Q: What does PBE0 give for LaYbH2O4 (space group Pm) (remark: doubtful: it includes the strain energy of another functional's geometry)?
A: The energy of mixing from YbHO2 and LaHO2 in the P21/m structure is 31.04 meV/atom.